DFT results

Calculations on WSSe in R3m with optB88-vdW yield a formation energy of -0.78 eV per atom.